With PET-OMat-S (machine-learned potential), we obtain for Ti2CuRuNi2Al2 (P4mm, tetragonal) (1 + 1 superlattice) a shear modulus (Hill average) of 61.22 GPa, a Young's modulus (Hill average) of 162.4 GPa, an elastic constant C11 of 218.7 GPa, an elastic constant C12 of 124.5 GPa, an elastic constant C13 of 129.7 GPa and an elastic constant C33 of 197.0 GPa.

With DFT-r2SCAN, we obtain for LiCuTa2O6 (R32) (1 + 1 superlattice) a mean electron effective mass of 0.64 electron masses.

Calculations on an ultrathin sheet of ZrTe2 (two layers, parallel, Te over Te) with DFT-PBE yield a work function of 4.78 eV.

With DFT-PBE, we obtain for CoNiCu2 (P2/c, monoclinic) (2 + 2 superlattice) a formation energy of 0.05 eV per atom.

With r²SCAN+rVV10, we obtain for an ultrathin sheet of ordered GaTe0.5Se0.5 (two layers, parallel, Te over Se) (remark: doubtful) an ionization potential of 5.71 eV.

Calculations on a sheet of Ce2TeI2 (two layers, parallel, I over Ce) with DFT-PBEsol yield a density of states within about 0.2 eV of the Fermi level of 2.844 states/eV per atom, a spin polarisation near the Fermi level of 81.88 % and a largest spin moment on one atom of 1.027 μB.

Calculations on Ir4Pd3Au3 (Pmmm, orthorhombic) (1 + 1 superlattice) with MACE-MPA-0 (machine-learned potential) yield a shear modulus (Hill average) of 69.29 GPa and a Young's modulus (Hill average) of 187.1 GPa.

Calculations on LiAlS2 (P3m1, trigonal) with PBE+D3(BJ) yield a calculated band gap of 1.40 eV.

With PET-MAD-S 1.6 (machine-learned potential), we obtain for ZrTaSi2 (Pmn21) a volume of 16.2 Å³ per atom.

With DFT-PBEsol, we obtain for BaPtAl (P-6m2, hexagonal) a lattice constant a of 4.319 Å, a lattice constant c of 4.930 Å, a density of 7.493 g/cm³, a mean distance to the nearest neighbour of 2.831 Å and a mean distance from Ba to its 12 nearest neighbours of 3.506 Å.

Calculations on TiClF (P63/mmc, hexagonal) with DFT-PBEsol yield a density of states within about 0.4 eV of the Fermi level of 0.710 states/eV per atom, a spin polarisation near the Fermi level of 48.33 % and a largest spin moment on one atom of 0.730 μB.

Calculations on a sheet of Ga2SeS (two layers, turned 180°, S over Se) with DFT (LDA) (remark: doubtful) yield an electron affinity of 3.87 eV.

Calculations on HgAs2 (I4122, tetragonal) with DFT-PBEsol yield a formation energy of 0.06 eV per atom.

With rSCAN, we obtain for KAlF4 (I-4m2, tetragonal) (remark: doubtful: it includes the strain energy of another functional's geometry) a formation energy of -3.54 eV per atom.

Calculations on an ultrathin sheet of PbBr2 (two layers, parallel, Br over Br) with HSE06@PBE yield an ionization potential of 7.52 eV.

Calculations on HfSeTe (C2/m, monoclinic) with PBE+D3(BJ) yield a density of states within about 0.4 eV of the Fermi level of 0.189 states/eV per atom.

Calculations on ordered Ba0.5Sr0.5Zr0.5Ti0.5O3 (Pm, monoclinic) (1 + 1 superlattice) with PBE0 yield a calculated band gap of 4.72 eV.

Calculations on La6LuSc (Pmm2, orthorhombic) (1 + 1 superlattice) with MACE-MPA-0 (machine-learned potential) yield a formation energy of 0.05 eV per atom.

With MACE-MPA-0 (machine-learned potential), we obtain for TaInS2 (P-6m2, hexagonal) a volume of 21.8 Å³ per atom.

Calculations on HgZnSiSe2S2 (C2, monoclinic) (1 + 1 superlattice) with DFT-PBEsol yield a volume of 22.8 Å³ per atom.

With DFT (LDA), we obtain for Ni3S2 (R32) a density of states within about 0.4 eV of the Fermi level of 0.419 states/eV per atom.

With DFT-PBEsol, we obtain for Mo2NiAg (Pmm2, orthorhombic) a volume of 14.4 Å³ per atom.

Calculations on Cd2Hg2Zn2Se3S3 (Pm, monoclinic) (1 + 1 superlattice) with DFT-PBE yield a formation energy of -0.51 eV per atom.

With DFT-PBE, we obtain for AgCuNiSn (Pm, monoclinic) (4 + 4 superlattice) a volume of 16.0 Å³ per atom.